First-principles data

DFT-PBEsol run on Cs3AuBr2 (space group I4/mmm) finished: calculated energy band gap = 2.69 eV
PBEsol0 run on As1 F6 Ni1 Rb1 (space group P3), on the lattice of RbNiSbF6 finished: magnetic moment = 0.22 μ_B/atom
AM05 run on Ca1 O2 Sr1 (space group R-3m) finished: heat of formation = -2.94 eV atom⁻¹
DFT-HSE06 run on CsCl-type RuAl, -4.5% uniaxial strain along [111] (remark: without LO-TO splitting) finished: highest optical phonon frequency at Γ = 392 cm^-1
rVV10 run on Bi2 S1 Sb2 Se1 Te4 (space group Cm), +2% uniaxial strain along [001], other dimensions held (remark: without LO-TO splitting) finished: highest optical phonon frequency at Γ = 192 cm^-1
DFT-r2SCAN run on Br1 F3 Pd1 Rb2 (space group Amm2) finished: volume = 22.6 Å^3/atom
DFT-r2SCAN run on CaF2-type PtAl2, +3.38% shear strain between [001] and [110] finished: mean distance to the closest neighbouring atom = 2.543 Å, shortest bond length from Al to its first coordination sphere = 2.543 Å, longest Al–X distance (X = first-shell neighbor) = 2.573 Å
MGGAC run on Ba2 Ce1 O6 Ru1 (space group Fm-3m) finished: magnetic moment = 0.20 μ_B/atom
rev-vdW-DF2 run on Mo6 Nb1 Ti1 (space group P4/mmm) finished: DOS near E_F (about ±0.2 eV) = 0.608 states/eV per atom
PET-OMAD-S (machine-learned potential) run on As1 Bi1 Sb2 Sc4 (space group P2/m), -3.6% biaxial strain in the (001) plane finished: volume = 22.9 Å^3/atom
DFT-HSE06 run on O4 V1 Zr1 (space group Pc) finished: magnetic moment = 0.17 μ_B/atom
r2SCAN+SOC run on F6 Sb1 Tl1 (space group R-3) finished: volume = 16.1 Å^3/atom